DFT results

## CHf2Ni in Cmcm, #63, (001) face, thickness t = 8.4 Å
BLYP results
density of states within about 0.2 eV of the Fermi level: 0.728 states/eV per atom

## CoRhTiZn in F-43m, #216, (110) face, thickness t = 6.2 Å
r²SCAN results
density of states within about 0.2 eV of the Fermi level: 0.664 states/eV per atom

## BaCd2 in Imma, #74, (110) face, thickness t = 8.8 Å
r²SCAN results
density of states within about 0.2 eV of the Fermi level: 0.843 states/eV per atom

## Pt3V in P63/mmc, #194
TM results
density of states within about 0.2 eV of the Fermi level: 0.914 states/eV per atom
spin polarisation near the Fermi level: 36.31 %
largest spin moment on one atom: 0.913 μB
lab value: Pt3V (phase not stated): ordered moment 1 μB (for V, 1.7 K, atomically ordered)

## BaCaZn in P4/mmm, #123, (110) face, thickness t = 10.9 Å
DFT-LDA results
density of states within about 0.2 eV of the Fermi level: 0.969 states/eV per atom

## Ge3NiPt5 in Amm2, #38, (010) face, thickness t = 5.8 Å
HISS results
density of states within about 0.2 eV of the Fermi level: 0.270 states/eV per atom

## IrLa2Mg4Rh in Amm2, #38, (010) face, thickness t = 6.2 Å
r²SCAN+SOC results
density of states within about 0.2 eV of the Fermi level: 0.640 states/eV per atom

## WAl in Fd-3m, (110) surface, 8.8 Å film
HSE results
density of states within about 0.2 eV of the Fermi level: 0.414 states/eV per atom

## AuPt2, (0001) surface slab, ~14 Å thick ({111} of the parent cubic lattice), outermost Pt replaced by Ni
HSE results
density of states within about 0.2 eV of the Fermi level: 0.396 states/eV per atom
spin polarisation near the Fermi level: -7.43 %
largest spin moment on one atom: 1.011 μB

## HfScZn2 in Fm-3m, #225, (110) face, thickness t = 6.9 Å
HISS results
density of states within about 0.2 eV of the Fermi level: 0.649 states/eV per atom

## Cd2KNaSb2 in P-3m1, #164
PBEsol+D3 results
density of states within about 0.2 eV of the Fermi level: 0.058 states/eV per atom

## W2P3 in C2/m
GGA-PBEsol results
density of states within about 0.2 eV of the Fermi level: 0.329 states/eV per atom
shear modulus (Hill average): 112.7 GPa
Young's modulus (Hill average): 274.0 GPa
Poisson's ratio (Hill average): 0.215
longitudinal speed of sound in a polycrystal: 5.543 km/s
transverse speed of sound in a polycrystal: 3.339 km/s

## Ba3CrN3 in P63/m, (0001) surface, 13.5 Å film
OFR2 results
density of states within about 0.2 eV of the Fermi level: 0.256 states/eV per atom

## Ir3Rh5 in P4/mmm, #123, (110) face, thickness t = 9.5 Å
GGA-PBEsol results
remark: doubtful
density of states within about 0.2 eV of the Fermi level: 1.356 states/eV per atom

## Ni8Ti in I4/mmm, #139
PBEsol+SOC results
density of states within about 0.2 eV of the Fermi level: 1.241 states/eV per atom
largest spin moment on one atom: 0.300 μB
largest orbital moment on one atom, in size: 0.022 μB

## InNbTi2 in Fm-3m, #225, (110) face, thickness t = 9.2 Å
HSE results
density of states within about 0.2 eV of the Fermi level: 0.703 states/eV per atom

## AgIn4La5 in P4/mmm, #123
r²SCAN+SOC results
density of states within about 0.2 eV of the Fermi level: 0.774 states/eV per atom

## Al5CoNiRu3 in P4mm, #99
DFT-LDA results
density of states within about 0.2 eV of the Fermi level: 0.569 states/eV per atom

## VW in Cmmm, (100) surface, 4.6 Å film
r²SCAN+D3(BJ)-ATM results
density of states within about 0.2 eV of the Fermi level: 1.737 states/eV per atom

## Ca2SrZn2, (100) surface slab, ~9 Å thick, indexed on the ordered crystal's axes
r²SCAN results
density of states within about 0.2 eV of the Fermi level: 0.827 states/eV per atom

## TaRh in P4/mmm, (101) surface, 13.7 Å film
r²SCAN results
density of states within about 0.2 eV of the Fermi level: 0.635 states/eV per atom

## Ir2Mo in Pnma, #62, (100) face, thickness t = 4.8 Å
HSE results
density of states within about 0.2 eV of the Fermi level: 0.678 states/eV per atom

## InPt2Ti2, (100) surface slab, thickness ≈ 7 Å, indices referred to the ordered cell, Au substituted for the outermost Pt
HSEsol results
density of states within about 0.2 eV of the Fermi level: 0.742 states/eV per atom

## La2PtSn2 in C2/m, #12, (010) face, thickness t = 4.6 Å
rev-vdW-DF2 results
density of states within about 0.2 eV of the Fermi level: 0.699 states/eV per atom

## Al3CoNb2 in P63/mmc, #194, (10-10) face, thickness t = 4.4 Å
GGA-PBEsol results
density of states within about 0.2 eV of the Fermi level: 0.845 states/eV per atom
spin polarisation near the Fermi level: 6.23 %
largest spin moment on one atom: 0.448 μB

## AlSe8W4 in F-43m, #216, (001) face, thickness t = 10.1 Å
r²SCAN+D3(BJ)+SOC results
density of states within about 0.2 eV of the Fermi level: 0.368 states/eV per atom

## Al2FeRh3 in P4/mmm, #123
HSE results
density of states within about 0.2 eV of the Fermi level: 0.262 states/eV per atom
spin polarisation near the Fermi level: -36.27 %
largest spin moment on one atom: 3.711 μB

## CuSn2 in Fm-3m, #225, (111) face, thickness t = 11.1 Å
r²SCAN+SOC results
remark: doubtful
density of states within about 0.2 eV of the Fermi level: 0.471 states/eV per atom

## Pd5V in Cmmm, #65, (010) face, thickness t = 5.7 Å
HISS results
density of states within about 0.2 eV of the Fermi level: 0.462 states/eV per atom
spin polarisation near the Fermi level: 18.44 %
largest spin moment on one atom: 1.969 μB

## AuGeZn in F-43m, #216
optB88-vdW results
density of states within about 0.2 eV of the Fermi level: 0.294 states/eV per atom
mean Fermi velocity: 10.45 10⁵ m/s

## Hf5Zn in Cmmm, #65
HSE results
density of states within about 0.2 eV of the Fermi level: 0.684 states/eV per atom

## TiNb2Mo in F-43m, (110) surface, 9.1 Å film
r²SCAN results
density of states within about 0.2 eV of the Fermi level: 1.257 states/eV per atom